First-principles data

compound  space group  functional  remark  net moment [μB per atom]
AlNi5Co4  Cmmm, no. 65  DFT-r2SCAN  -  0.99
Sr2ZnTeO6  P21/c  DFT-r2SCAN  -  0.00
Au3Ta6N2  P6_3/mcm, no. 193  DFT-r2SCAN  -  0.00
cobalt aluminate  P4_122, no. 91  r2SCAN+U+rVV10  -  0.00
Bi2MnTeO14Se2  P-31c, no. 163  r2SCAN+rVV10  -  0.00
SiTeS  Pnnn, no. 48  r2SCAN+D4  -  0.00
In17Cu5Se28  P1, no. 1  r2SCAN+rVV10  -  0.00
antifluorite rubidium oxide  -  r2SCAN+rVV10  -  0.00
IrBaSi  P4/nmm, no. 129  DFT-r2SCAN  the magnetic order is undecided  0.11
LaIr3O6  C2/m  DFT-r2SCAN  -  0.00
Cs2SnS3  C2/c  DFT-r2SCAN  -  0.00
InGdTeO6  P321, no. 150  BEEF-vdW  the magnetic order is undecided  0.26
nickel(III) oxide  C2/m, no. 12  r2SCAN+U  -  0.00
PbGaF7  Imma  DFT-r2SCAN  -  0.00
Sc2Ti2C3  R-3m  DFT-r2SCAN  the magnetic order is undecided  0.00
MnRhAl2  I4/mmm  DFT-r2SCAN  -  0.00